First-principles data

Ni2PdSi2 in P4/mbm was studied in r²SCAN+rVV10, where its D(E) averaged from about 0.2 eV below to about 0.2 eV above E_F equals 0.148 states/eV per atom.

Within HSE, Hf4CoSi in I422 is found to have a D(E) averaged from about 0.2 eV below to about 0.2 eV above E_F of 0.749 states/eV per atom.

ZrVN2 in Pmma (on the lattice of ZrTiN2) was studied in GGA-PBEsol, where its D(E) averaged from about 0.2 eV below to about 0.2 eV above E_F equals 0.582 states/eV per atom, its spin polarisation of the electronic states near the Fermi level equals 7.21 % and its largest on-site spin moment equals 0.508 μB.

Ge2 In1 Sc1 Se5 in No. 156 (cell parameters taken from ScGe2BiSe5) was studied in DFT-LDA, where its D(E) averaged from about 0.2 eV below to about 0.2 eV above E_F equals 0.311 states/eV per atom.

Au1 Ba1 Ge2 Si1 in No. 107 was studied in HSE, where its D(E) averaged from about 0.2 eV below to about 0.2 eV above E_F equals 0.194 states/eV per atom.

As1 In2 N1 in No. 156 (+1.5% equibiaxial strain in (10-10)) was studied in rSCAN, where its D(E) averaged from about 0.2 eV below to about 0.2 eV above E_F equals 0.172 states/eV per atom and its avg. Fermi velocity v_F equals 3.851 10⁵ m/s.

Ni6In2C in Fm-3m was studied in LDA (VWN), where its D(E) averaged from about 0.2 eV below to about 0.2 eV above E_F equals 0.659 states/eV per atom.

Within AM05, Al1 Au1 in No. 198 is found to have a D(E) averaged from about 0.2 eV below to about 0.2 eV above E_F of 0.191 states/eV per atom.

Within DFT-LDA, B4 Y1 Zr1 in No. 191 is found to have a D(E) averaged from about 0.2 eV below to about 0.2 eV above E_F of 0.234 states/eV per atom.

TiW4 in R-3m was studied in r²SCAN, where its D(E) averaged from about 0.2 eV below to about 0.2 eV above E_F equals 0.448 states/eV per atom.

Bi1 Ca2 Sb2 in No. 71 was studied in SCAN, where its D(E) averaged from about 0.2 eV below to about 0.2 eV above E_F equals 0.396 states/eV per atom.

Se2 Ta1 Te2 W1 in No. 156 (biaxially strained by +1% in the (0001) plane, cell otherwise fixed) was studied in DFT-LDA, where its D(E) averaged from about 0.2 eV below to about 0.2 eV above E_F equals 0.513 states/eV per atom.